Computed values

HSE06 predicts that the (001) surface of AgRbS₃ in C2/c (3.5 Å thick film) has a mean nearest-neighbour (NN) spacing of 2.397 angstrom, a geometric slab thickness excluding atomic radii of 2.451 angstrom and a minimum atomic pair distance r_min of 2.071 angstrom.

HSE06 gives a neutral Sb-on-Se antisite (Sb_Se) (site 2 of 2) in SnLa₄SbSe₂ in P2/m (cell size N_atoms = 32) an average DOS within approximately ±0.4 eV of the Fermi level of 0.239 states/eV per atom.

When Co (phase not stated) is measured, the mean surface energy is 1.95 J/m² (at melting point). PET-OMat-S (machine-learned potential) gives the (0001) surface of Co (cobalt) in P6/mmm (8.8 Å thick film) a surface energy γ of 2.7 J/m^2.

r2SCAN gives the (10-10) surface of Bi₂AuRb₂Cs₃ in R-3m (9.1 Å thick film) a WF of 2.0 eV.

MS0 predicts that a neutral missing Ba atom (v_Ba) in AlBa₃N₃ in P6₃/m (cell size N_atoms = 42) (remark: doubtful) has a total spin moment per cell of 2 μ_B.

PET-OMAD-S (machine-learned potential) predicts that the (110) surface of GaInNAs in Pmc2₁ (9.9 Å thick film) has a surface energy γ of 0.7 J/m^2.

HSE06 gives the (010) surface of CsRbIn2O2 in Cm (5.3 Å film) a mean nearest-neighbour (NN) spacing of 2.342 angstrom and a minimum atomic pair distance r_min of 2.064 angstrom.

r2SCAN predicts that a substitutional Li impurity at the Zn site (Li_Zn) (site 1 of 3) in ZnCdTe₂ in P1 (1-in-6 replacement) has a substitution energy of -0.1 eV.

r2SCAN+SOC predicts that Hf substituting for Y (site 1 of 2) in YSi3 in I4/mmm (25% Hf) has an average DOS within approximately ±0.4 eV of the Fermi level of 0.388 states/eV per atom.

r2SCAN gives a substitutional P impurity at the O site (P_O) (site 1 of 2) in LuH₂O₂Cl in Pnma (1-in-16 replacement) a calculated largest spacing between adjacent energy levels near the Fermi level of 2.199 eV and a calculated occupied-unoccupied gap of 0.839 eV.

PET-OMat-S (machine-learned potential) gives a neutral Sn self-interstitial (Snᵢ) in SnGe₄O₉ in C2 (28-atom supercell, referenced to the pure elements) an E_f of 0.9 eV.

r2SCAN predicts that Ti₃Te₄ in C2/m has an average DOS within approximately ±0.2 eV of the Fermi level of 0.845 states/eV per atom.

vdW-DF2 gives a substitutional Sn impurity at the Ge site (Sn_Ge) in ZrSr₂GeO₆ in Fm-3m (1-in-4 replacement) a calculated largest spacing between adjacent energy levels near the Fermi level of 3.332 eV and a calculated occupied-unoccupied gap of 3.332 eV.

r2SCAN predicts that the (010) surface of Ge₂STe in P2₁/m (4.0 Å thick film) has an ionization energy of 4.8 eV.

PBEsol gives the (101) surface of Ir₂BaB₂ in I4/mmm (3.7 Å thick film) a WF of 4.4 eV.

r2SCAN predicts that the (110) surface of WAs in I4₁md (7.1 Å thick film) has an average DOS within approximately ±0.2 eV of the Fermi level of 0.502 states/eV per atom.